DFT results

ScCuSi(101̄0) surface (P6̄2m), half a layer of Cu termination above Si
functional: DFT (r2SCAN)
E_vac − EF: 4.38 eV

TmRuB₂(101) surface (Pnma), TmRu termination above Tm
functional: DFT (r2SCAN)
mean in-plane tensile surface stress: 2.1 N/m

Sc₂Co₃Ir(101̄1) surface (R3̄m), half a layer of Co termination above Sc
functional: DFT (r2SCAN)
mean in-plane tensile surface stress: 3.3 N/m

ZnNi₄O₈ (R3̄m)
functional: DFT (r2SCAN)
mean atomic volume: 10.5 Å³ per atom

SrLuCuS₃ (Cmcm), interstitial hydrogen atom
functional: hybrid DFT (HSE06)
E(−1/+1) - E_VBM: 1.70 eV
E_CBM - E(−1/+1): 0.57 eV

Sc₂S₃ (P1̄), sulfur-site nitrogen, site 2i at 0.34 0.62 0.12, in the growth that favours it most
functional: r2SCAN with HSE06 band edges
formation energy ΔEf with the Fermi level at the center of the bandgap: 1.32 eV

ZrIr₂(311) surface (Fd3̄m), Ir termination above Zr
functional: DFT (r2SCAN)
E_vac − EF: 4.59 eV

ZnTaO₃F (P1̄)
functional: r2SCAN with HSE06 band edges
remark: only lower bounds
p-type doping limit above the VBM: 2.44 eV
EC − EF at the n-type dopability limit: 1.40 eV

wolframite InTaO4 (P2/c), Ti on Ta's site
functional: r2SCAN with HSE06 band edges
E(+2/+3) - E_VBM: 0.66 eV
E_CBM - E(+2/+3): 4.64 eV
E(−1/0) - E_VBM: 1.11 eV
E_CBM - E(−1/0): 4.19 eV

ScMoF6 (Fm-3m), (100) surface, ending in half a plane of F over ScMoF4 and 2 F
functional: r2SCAN+U
site-projected magnetic moment of the outermost Mo atoms: 1.52 Bohr magnetons

Nb₃Si₂(110) surface (P4/mbm), half a layer of Si termination above Nb
functional: DFT (r2SCAN)
E_vac − EF: 4.37 eV

AgZn₂GaSe₄(001) surface (I4̄2m), half a layer of Zn termination above 2 Se, from the bulk band edges
functional: DFT (r2SCAN)
ionization potential: 5.51 eV

Fe(OH)Br (C2/m)
functional: hybrid DFT (HSE06)
computed band gap of the monolayer: 3.89 eV

Ta₂Ge (Pnma), dilute solid solution of gallium
functional: DFT (r2SCAN)
remark: it replaces Ge
ΔH_soln (at solute saturation): 0.17 eV
change in volume on solute incorporation: 0.2 Å³ per solute atom

ordered GaAs₀.₂₅P₀.₇₅ (P4̄3m), arsenic-site oxygen
functional: r2SCAN with HSE06 band edges
remark: further charges may be stable
emission bandwidth at 300 K for hole capture by a center of charge -1: 0.48 eV

Mg₂Al₂Se₅ (P3̄m1), aluminum-site beryllium, in the growth that favours it most
functional: r2SCAN+rVV10 with HSE06 band edges
remark: further charges may be stable
formation energy ΔEf with the Fermi level at the center of the bandgap: -0.13 eV